DFT results

Crystal	Space group	System	Theory	Remark	Result
interstitial H near the interface of nitrided SiO2 on 4H-SiC(11-20)	-	within amorphous SiO₂, 3.8 Å off interface 2, attached to 1 N in charge state q = +1, to 1 Si in charge state q = -1	TASK	one site in one model; its depth differs with its charge; the same calculation in HSE06 missed its lab check	effective Hubbard correlation energy U of the defect at charge 0 -2.93 eV
vacancy-compensated Ba-doped HfO₂ (monoclinic, P21/c) with 3.12% Ba on cation sites and 1.56% vacancies on O sites	-	Hf₃₁BaO₆₃ SQS supercell, one configuration, matched to the polar phase's (001) plane at +3% biaxial strain, own lowest-energy orientation	r2SCAN+rVV10	-	mean Bader charge on Ba atoms 1.54 e; mean Bader charge on Hf atoms 2.72 e; mean Bader charge on O atoms -1.36 e
amorphous 3:1:1 indium-gallium-zinc oxide	-	In atom (bonded to 6 O at 2.09 to 2.31 Å), quenched sample no. 4, free of defects	r2SCAN meta-GGA	such values missed their lab check, which had only other elements; a learned potential made the glass; the sign means little, as η is near 1	¹¹⁵In quadrupolar coupling constant C_Q 190 MHz; asymmetry ηQ of the quadrupole coupling tensor 0.94
interstitial Co in amorphous SiOCN containing 11% H	-	defect charge +2, EF at mid-gap, mean over cells (lowest-energy site in each)	HSE06 on r2SCAN geometries	not checked against measurements; the glass is a bond-switching model	solution energy relative to a free Co atom -0.40 eV
In₂O₃ (amorphous)	-	O atom (bonded to 3 In at 2.09 to 2.13 Å), quenched sample no. 2, free of defects	LAK on r2SCAN geometries	such values missed their lab check; a learned potential made the glass	¹⁷O NMR quadrupolar coupling parameter C_Q 4.30 MHz
baddeleyite-type hafnium(IV) oxide	-	cobalt interstitial (Coᵢ), most stable configuration of each charge state	r2SCAN meta-GGA	the supercell may bias an open shell's anisotropy; not checked against measurements	gradient of formation energy against tensile biaxial strain, (001) plane, charge +2, p-type limit (EF at VBM) -100 meV/%; formation energy change per unit tensile strain under [100] uniaxial stress, q = +2, EF at the valence band maximum -21 meV/%
zinc-blende boron monophosphide	F4̄3m, no. 216	magnesium-for-boron substitution (Mg(B)), under the most favourable growth conditions for the dopant, Δμ_Mg = -1.25 eV and Δμ_B = -0.78 eV relative to the elemental phases	r2SCAN with HSE06 band edges	not converged with the cell's size; not checked against measurements	formation energy E_f of the defect with charge 0 for a Fermi level at the top of the valence band 4.97 eV; formation energy E_f of the defect with charge -1 for a Fermi level at the top of the valence band 5.74 eV; energy of defect formation with the Fermi level at the gap centre 4.76 eV
a 3-layer stack of WS2 in AbA BcB AbA stacking	-	sites lettered from the bottom, anions in capitals, in an applied vertical field D/ε0, positive upward, atoms held fixed	DFT-LDA	not checked against measurements	α⊥/(ε_0A) (electronic polarizability normalized by area A, slope of potential step vs. field) 15.52 Å
the reaction (CH3)2NNH2* → CH3N(CH2)NH2* + H* on Cu(111)	-	-	RPBE//rev-vdW-DF2	not checked against measurements	reaction energy E_rxn, non-interacting separate adsorbates 0.77 eV
bcc Mo(110) / D022 Al3Ti(112) junction	-	bottom-up layer order, 12:3 surface-cell ratio, up to 0.8% applied strain, close-packed rows parallel	DFT (PBEsol)	the same calculation in r2SCAN missed its lab check; an idealized interface	Mo/Al₃Ti work of adhesion, Mo lower and Al₃Ti upper 4.36 J/m2
Mo(CH₃)Cl* fragmentation step giving MoCl* + CH₃* on an Mo(321) slab	-	-	harmonic transition-state theory on RPBE//rev-vdW-DF2	-	log10 of the forward rate coefficient in s⁻¹ at 200 °C 11.0; log10 of the forward rate coefficient in s⁻¹ at 300 °C 11.3; log10 of the forward rate coefficient in s⁻¹ at 400 °C 11.6; log₁₀(k_−1/s⁻¹), reverse step, per site with θ = 1 for each reacting adsorbate, T = 300 °C 6.5
YPt₂Si	Pnma, no. 62	crystal structure from r²SCAN, lattice constants ordered c < b < a	r2SCAN + Boltzmann transport with a constant mean free path	not checked against measurements	orbital contribution to the transverse MR ratio (3-axis avg., B·λ = 100 T·nm) 1.5 %; orbital contribution to the transverse MR ratio (3-axis avg., B·λ = 1000 T·nm) 48 %; longitudinal orbital magnetoresistance Δρ/ρ at Bℓ = 100 T nm, averaged over three axes 0.98 %; longitudinal orbital magnetoresistance Δρ/ρ at Bℓ = 1000 T nm, averaged over three axes 26 %
Rh2Si	Pnma	0.2 at.% excess Rh	r2SCAN + dilute-defect thermodynamics	this method missed its lab check on diffusion in compounds	Ea,eff(V_Rh, ∥b, 300 °C), formation + migration 2.81 eV; Q_eff ∥ b (300 °C, Si antisite-vacancy pair, formation + migration) 6.79 eV; effective activation energy for diffusion via Rh interstitials along the b axis at 300 °C (formation + migration) 3.99 eV; effective activation energy for diffusion via Si interstitials along the b axis at 300 °C (formation + migration) 5.30 eV
the gas-phase reaction PbEt4 → PbHEt3 + C2H4	-	-	r2SCAN-D4//ωB97M-V	not checked against measurements	single-step barrier height in enthalpy at 298 K 244.7 kJ/mol
amorphous 1:3:6 indium-gallium-zinc oxide	-	O atom (bonded to 1 In, 1 Ga and 1 Zn; 3.63 Å from the defect) at an O vacancy (charge +2; the missing O was bonded to 1 In, 1 Ga and 1 Zn; nearest metals Ga at 2.3 Å, Zn at 2.4 Å, In at 2.5 Å, Ga at 2.7 Å and Zn at 3.2 Å)	r2SCAN meta-GGA	such values missed their lab check; a learned potential made the glass	¹⁷O NMR quadrupolar coupling parameter C_Q 5.75 MHz; asymmetry ηQ of the quadrupole coupling tensor 0.65
amorphous 1:1:4 indium-gallium-zinc oxide	-	Zn atom (bonded to 4 O at 1.94 to 2.06 Å), quenched sample no. 3, free of defects	r2SCAN meta-GGA	such values missed their lab check; a learned potential made the glass	electric quadrupole interaction constant C_Q(⁶⁷Zn) 12.4 MHz; asymmetry ηQ of the quadrupole coupling tensor 0.40